Simulation summary

r2SCAN on r2SCAN+rVV10 geometries gives a C atom (bonded to 2 H, and to 2 Si of the surface) of intact adsorbed CH2 on bare Si(100), with buckled dimers (p(2×2)) (coverage 0.85 per nm²) a Bader effective charge of carbon in the ground state of -1.43 e, a Bader charge on core-ionised C, counting the hole's positive charge of -1.69 e and an adsorbate's uptake of Bader electrons in response to core ionisation (overstates the charge transfer) of 0.42.
RPBE ΔSCF on r2SCAN+rVV10 geometries gives a surface Ru atom (bonded to 9 Ru, and to O of the adsorbate; 1.2 Å below the adsorbate-free surface's top heavy atom) beside intact adsorbed O2 on Ru(0001) with a quarter monolayer of atomic oxygen adsorbed at hcp hollows in a (2×2) arrangement (θ = 0.99 nm⁻²) (remark: at best metastable, as a reacted form is lower) a Ru 3d5/2 core-electron binding energy (CEBE) from EF on a scale anchored to one measured line of 279.81 eV and a binding energy offset of the ruthenium 3d5/2 photoemission peak from the substrate's own peak of -0.18 eV.
ωB97M-V/SMD//B3LYP-D4 gives the transition state in the aqueous cleavage of the Si-O bond of Si(OSiH3)3-OSiH3 (a cluster model of SiO2) by water (helped by H3PO4) (3 further explicit waters, etchant at 1 mol/L, direct path with no adduct; at this point: Si-O forms, Si-O breaks and 4 H transfers) a WBI of the Si–O bond to the leaving group of 0.47, a partial charge on the central Si from IAO population analysis of 1.85 e, a leaving O atom charge (IAO) of -0.96 e and a Si-O Wiberg bond order (forming bond) of 0.55.
ωB97M-V//ωB97X-D3(BJ) gives the gas-phase dissociation Hf(MeCp)2Me(OMe)⁺ → Hf(MeCp)2Me⁺ + OCH3 (remark: not checked against measurements) a D(0 K) of 2.51 eV.
r2SCAN+rVV10 predicts that indium-doped wurtzite AlN, 8.33% of cation sites, column-ordered along the c direction (unstrained single-domain Al44In4N48 supercell) (remark: not checked against measurements) has a piezoelectric coefficient e33 of 1.44 C/m², a piezoelectric coefficient e31 of -0.60 C/m², a piezoelectric coefficient e15 of -0.34 C/m² and a substrate-clamped piezoelectric coefficient (e31,f) of -1.00 C/m².
rev-vdW-DF2 predicts that the reaction SiI2* → SiI* + I* on Si-terminated PtSi(011) (axes b < a < c) (remark: this method missed its lab check) has a reaction barrier measured from the adsorbed reactant of 0.04 eV and an ETS − E(gas-phase reactant) of -2.28 eV.
rev-vdW-DF2 predicts that SiHF3 adsorbed on Mo(111) (remark: some starts fell apart, so it may be short-lived) has a F–Si bond length in the adsorbate of 1.59 Å and a Si–H bond length in the adsorbate of 1.47 Å.
HISS gives a Si dangling bond (backed by three O) with Sb in place of the Si near the interface of SiO2 on Si(001) (at a depth of 3.1 Å in amorphous SiO2 from interface 1) (remark: one site in one model; shallow levels aren't counted) a q for all EF within the Si band gap of 0.00 e.
r2SCAN-D4//PBE0-D3(BJ) predicts that the gas-phase reaction InEt2(hmds) + H2O → InEt(hmds)(OH) + C2H6 (hmds: bis(trimethylsilyl)amido) (remark: not checked against measurements; the barrier from the reactants' complex may be much higher) has a HTS − ΣH(separated reactants) at 298 K, one step of 35.1 kJ mol⁻¹.
r2SCAN + SOC predicts that cubic Laves phase CaPt2 (after r2SCAN structural relaxation) has a mean Fermi velocity vF of 4.77 ×10⁵ m/s.
LAK on r2SCAN geometries predicts that an O atom (bonded to 1 Ga and 3 Zn; 3.64 Å from the defect) at an O vacancy (charge 0; the missing O was bonded to 1 Ga and 2 Zn; nearest metals Zn at 1.7 Å, Ga at 1.9 Å, Zn at 2.5 Å, Zn at 3.3 Å and Ga at 3.8 Å) in amorphous InGaZnO4 of low density (5.53 g/cm³) (remark: such values missed their lab check; a learned potential made the glass; it may ionize in a larger cell) has a C_Q(¹⁷O) of 1.93 MHz.
r2SCAN + SOC predicts that CsCl-type LaTl (after r2SCAN structural relaxation) has a ballistic-limit conductance per cross-sectional area, current crossing the (001) plane of 0.274 ×10¹⁵ S/m², a ballistic-limit conductance per cross-sectional area, current crossing the (110) plane of 0.284 ×10¹⁵ S/m² and a ballistic-limit conductance per cross-sectional area, current crossing the (111) plane of 0.273 ×10¹⁵ S/m².
HSE06 predicts that Li_i in monoclinic HfO2 [No. 14] (charge 0, spin 1/2, about C1 symmetry, nucleus: Hf with 7 O at 2.07 to 2.25 Å, 3.22 Å from the atom with the most spin) (remark: this charge is never the stable one) has a spin density integrated over the atom's Voronoi cell of 0.155 electrons, a PAW-sphere s spin population of the atom of 0.001 electrons, a spin-up minus spin-down p occupation in the atom's PAW sphere of 0.003 electrons and an atomic d spin population ρd (PAW sphere) of 0.128 electrons.
PBEsol ΔSCF on r2SCAN geometries predicts that B on Al's site next to a vacancy of Al in wurtzite AlN [P63mc] (charge -3, atom: B with 4 N at 1.50 to 1.76 Å, part of the defect) (remark: such values missed their lab check, which had only other elements) has a B 1s core-level shift with respect to B_Al in the 0 charge state of -1.74 eV.
r2SCAN predicts that an O atom (bonded to 2 In and 1 Ga; 3.43 Å from the defect) at interstitial H (charge +1; as a hydroxyl; nearest metals In at 2.7 Å, In at 2.7 Å, In at 2.9 Å, Ga at 2.9 Å and In at 3.0 Å) in amorphous In-Ga oxide (In:Ga = 1:1) (remark: such values missed their lab check; a learned potential made the glass) has a C_Q(¹⁷O) of 4.68 MHz and an asymmetry parameter of the nuclear quadrupole interaction of 0.48.
ωB97X-D3(BJ) gives gaseous ZnMe(OPh)⁺ (doublet, cation of: methyl(phenoxo)zinc) a vibrational zero-point energy of 3.554 eV.
rev-vdW-DF2 predicts that the reaction SiHCl3* → SiHCl2* + Cl* on Rh(111) (remark: this method missed its lab check; it probably has a faster way to split) has a reaction barrier measured from the adsorbed reactant of 0.29 eV and an ETS − E(gas-phase reactant) of -0.25 eV.
r2SCAN gives a Ti vacancy in a stack of monoclinic HfO2(001) between Ti3AlC(001) electrodes (in the outermost electrode layer at interface 1, site coordinated by 4 Al, 1 C and 1 O, areal density 7.5×10¹³ cm⁻²) (remark: one site in one model; includes another atom's leaving its site; another form of the defect shifts it differently; only its sign was checked against measurements) a ΔΦB,n (> 0 when the effective work function increases) of 0.02 eV.
transition-state theory on rev-vdW-DF2//r2SCAN+rVV10 predicts that the reaction N-H* + MoO2Cl2 → N-MoO2Cl* + HCl at a full inhibitor layer of benzenethiol (bound by PhSH + NH2* → C6H5S* + NH3; 3.4 per nm²), less one molecule per cell, on amorphous Si3N4, surface groups: 4.3 NH2/nm² + 4.3 NH/nm² (cell footprint 1.16 nm², gas pressure set to 10 Pa) (remark: not checked against measurements; its edge-sharing tetrahedra may be unusually reactive; one patch of a glass that a learned potential made; other bonds change too; the slab has a lower form; with estimated vibrations) has a decadic logarithm of the reverse reaction rate constant, k in s⁻¹, at 400 °C of 6.3, an Arrhenius desorption energy E_des of the gaseous product, T = 400 °C of 0.67 eV and a log10 of the desorption rate constant of the gaseous product in s⁻¹ at 400 °C of 10.1.
r2SCAN+rVV10 gives the reaction Si-O + H2O → Si-OH + H-O of one molecule with one Si-O bond in borophosphosilicate glass with three B and two P to 14 Si (modelled as Si28B6P4O75) (at one 1.62 Å bond picked for a low transition state, with the attacked Si bonded to 4 O, and the leaving O to 2 Si at an angle of 133° to the bond, at the transition state) (remark: the glass is a bond-switching model) an imaginary normal-mode frequency with the remainder of the glass matrix immobilized of 894 cm^-1, a Si···O separation of the attacked centre and the leaving atom of 1.95 Å, a r(Si_attacked–O_molecule) of 1.72 Å, a separation between the incoming molecule's O and the transferred H of 1.28 Å and a distance between the leaving O and the transferred H of 1.15 Å.
r2SCAN ΔSCF on r2SCAN+rVV10 geometries predicts that a C atom (bonded to 3 H and N; one of 4 alike) of intact adsorbed SiMe2(NMe2)2 on non-crystalline Al2O3 carrying 7.2 OH per nm² of surface (θ = 0.90 nm⁻²) (remark: not checked against measurements; one small patch, and a learned potential made the glass; the surface is metastable, as it has a lower form) has a C 1s BE shift referenced to C attached to 3 H and one N in BDMADMS vapor of 0.22 eV, an initial-state C 1s CLS (ref.: C bonded to 3 H and N in gas-phase BDMADMS) of 1.18 eV and a final-state screening contribution to the C 1s core-level shift vs C bound to 3 H and one N in gaseous bis(dimethylamino)dimethylsilane of -0.96 eV.
PBE0-D3(BJ)//ωB97X-D3(BJ) gives gaseous PdF2 (name: palladium difluoride) (remark: not checked against measurements) an anion VDE of 3.74 eV.
r2SCAN gives As_i in 3C-SiC (remark: the spin is unsure; a lower state may be missing; the guest may have taken a host atom's site) a number of unpaired electrons in the +5 charge state of 0.0, a number of unpaired electrons in the +2 charge state of 1, a number of unpaired electrons in the +1 charge state of 2, a μ_As in the PAW sphere at defect charge state q = +2 of 0.00 μ_B and a μ_As in the PAW sphere at defect charge state q = +1 of 0.01 μ_B.
transition-state theory on r2SCAN+rVV10 gives MoCl5 adsorbed on a full inhibitor layer of aniline (bound by aniline → C6H6N* + H*; 1.4 per nm²), less one molecule per cell, on dried amorphous SiO2, with strained, exposed Si and 1.4 free OH per nm² (1.45 nm² cell) (remark: not checked against measurements; one patch of a glass that a learned potential made; the slab has a lower form; with estimated vibrations) an Arrhenius desorption activation energy of the intact molecule at 400 °C of 0.87 eV, a log10 of the frequency factor for molecular desorption in s⁻¹ at 400 °C of 17.3, a log10 of the first-order rate constant for molecular desorption in s⁻¹ at 250 °C of 8.9, a log10 of the first-order rate constant for molecular desorption in s⁻¹ at 400 °C of 10.8 and a log10 of the first-order rate constant for molecular desorption in s⁻¹ at 550 °C of 11.9.
r2SCAN-D4//ωB97X-D3(BJ) predicts that gaseous AlCl2(dmae) (name: dichloro(2-dimethylaminoethoxo)aluminium) (remark: not checked against measurements; the ion is at best metastable) has an anion VDE of 1.60 eV.
a collision-limit estimate on PBE0-D3(BJ) gives the gas-phase reaction TaCl2(NMe2)3 → TaCl(NMe2)3 + Cl (remark: not checked against measurements) an upper limit of log10 k∞ (k∞ in s⁻¹) at 200 °C of -26.7, an upper limit of log10 k∞ (k∞ in s⁻¹) at 300 °C of -19.1 and an upper limit of log10 k∞ (k∞ in s⁻¹) at 400 °C of -13.7.
HSE06 gives O interstitial near the amorphous Al2O3/amorphous InGaZn4O7 interface (on the a-Al2O3 side, 5.4 Å from interface 2, bonds: 1 O at charge +2, 4 Al at charge -2) (remark: one site in one model; a metastable level; not converged with the cell's size; its depth differs with its charge; this method missed its lab check) a -1/-2 CTL referenced to the VBM of amorphous InGaZn4O7 of 1.21 eV, a trap level (-1/-2) below EC of a-InGaZn4O7 of 1.26 eV, a -1/-2 CTL referenced to the VBM of amorphous Al2O3 of 1.01 eV and a trap level (-1/-2) below EC of a-Al2O3 of 4.43 eV.
optB88-vdW//rev-vdW-DF2 gives the elementary step Ta(NH)F5* → Ta(NH)F4* + F* on the N-terminated (10-11) surface of ε-phase TaN (remark: this method puts whole depositions too far uphill) a ΔrE for separately adsorbed species of -1.20 eV.
r2SCAN gives a Ga atom (neighbours O at 1.85, 1.85 and 1.89 Å; H at 1.65 Å; nearest metal In at 3.33 Å; 1.65 Å from the defect) at an O vacancy holding one H (charge -1; as H on metal; the missing O was bonded to 2 In and 1 Ga; nearest metals In at 2.0 Å, In at 2.0 Å, In at 3.4 Å, In at 3.4 Å and In at 3.5 Å) in indium gallium oxide (amorphous, 3 In per 1 Ga) (remark: such values missed their lab check; a learned potential made the glass; metals trap two of the electrons, and in HSE06 such forms are almost never as stable as charge +1) a ⁷¹Ga quadrupolar coupling constant C_Q of 22.8 MHz and an asymmetry parameter of the nuclear quadrupole interaction of 0.59.
PBEsol ΔSCF on r2SCAN+rVV10 geometries gives a C atom (bonded to 2 O and C, and to N of the surface) of intact adsorbed acetic acid on bare GaN (10-10) substrate (θ = 1.01 nm⁻²) (remark: not checked against measurements; at best metastable, as a reacted form is lower) a C 1s core-electron binding energy shift (ΔCEBE) relative to C bound to 2 O and C in an isolated AcOH molecule of -2.50 eV.
PBEsol + Boltzmann transport with a constant relaxation time predicts that HfRhSn [No. 190] (after r2SCAN structural relaxation) (remark: the same calculation in r2SCAN missed its lab check on Hall coefficients for a constant mean free path; so anisotropic that a polycrystal's value can lie far from the mean) has a low-field Hall coefficient R0 for H ∥ a at T = 295 K of -7.17 ×10⁻¹⁰ m³/C, a weak-field ordinary Hall constant at 295 K for a c-axis field (positive if hole-like) of -8.67 ×10⁻¹⁰ m³/C and a directionally averaged low-field Hall coefficient R0 at T = 295 K of -7.67 ×10⁻¹⁰ m³/C.
r2SCAN+rVV10 predicts that Si2H6 precursor or reactant on an unpassivated monoclinic ZrO2(-111) surface (intact molecule, surface coverage 0.75 nm^-2) (remark: at best metastable, as a reacted form is lower in r2SCAN+rVV10) has an adsorption-induced change in vacuum level, ΔE_vac of 0.28 eV.